DFT-r2SCAN gives oxygen interstitial (O_i) in amorphous Ga-Zn oxide with Ga:Zn = 5:1 (at a site where it rests at charge 0 as a peroxide ion, with O bonded to Ga at 1.90 Å, and O bonded to Ga at 1.92 Å, Ga at 2.01 Å, Fermi level at the conduction band minimum, against ½O2) (remark: a learned potential made the glass; not checked against measurements, and a related check on crystals missed; one site in one model) an energy of formation for charge state 0 of 1.08 eV and an energy of formation for charge state -2 of -1.76 eV.
RPBE//rev-vdW-DF2 predicts that SiH(CH3)2/Pt(111) (remark: the same calculation in rev-vdW-DF2 missed its lab check; some starts fell apart, so it may be short-lived) has a formation energy taking CH4(g), SiH4(g) and H2(g) as reference states of 0.00 eV.
rev-vdW-DF2 predicts that surface-bound CH3CH2CH on silicon-terminated TaSi2(10-12) (remark: this method missed its lab check) has a ΔEf [CH4(g)/H2(g) reference] of 1.71 eV.
RPBE//rev-vdW-DF2 gives Al(acac) adsorbed on Rh(111) (acac: acetylacetonate) (remark: the same calculation in rev-vdW-DF2 missed its lab check) a formation energy (reference phases: Al(s), CH4(g), H2O(g), H2(g)) of 3.68 eV.
r²SCAN+rVV10//rev-vdW-DF2 predicts that SiHOC(CH3)(CHC(CH3)(O)) on Mo(110) (remark: the same calculation in rev-vdW-DF2 missed its lab check) has a formation energy relative to CH4(g), H2O(g), SiH4(g) and H2(g) of 1.87 eV.
HISS predicts that a substitutional nitrogen impurity (N_O) in amorphous In-Ga-Zn-O of composition In:Ga:Zn = 2:3:1 (O site, original bond lengths Ga–O 1.91 Å, Zn–O 1.95 and 1.98 Å, In–O 2.20 Å, EF at the CBM, referenced to ½N2 and ½O2) (remark: a learned potential made the glass; not checked against measurements, and a related check on crystals missed; one site in one model; includes a lasting rearrangement of the glass) has an energy of formation for charge state +1 of 6.27 eV.
DFT-HSE06 predicts that one extra H2O molecule (intact or dissociated into two OH groups) in low-density a-InGaZnO4 (5.24 g/cm³) (at a site beside a void where it rests at charge 0 as two hydroxyls, with O bonded to Zn at 2.04 Å, In at 2.15 Å, In at 2.61 Å, and O bonded to Zn at 1.90 Å, Zn at 2.00 Å, Fermi level at the conduction band minimum, against water vapour) (remark: a learned potential made the glass; not checked against measurements, and a related check on crystals missed; without dispersion; one site in one model) has an energy of formation for charge state 0 of -1.24 eV.
r²SCAN+rVV10//rev-vdW-DF2 predicts that CH2OH on CsCl-type RuSi(110) terminated by both Ru and Si (remark: the same calculation in rev-vdW-DF2 missed its lab check) has a formation energy taking CH4(g), H2O(g) and H2(g) as reference states of 1.41 eV.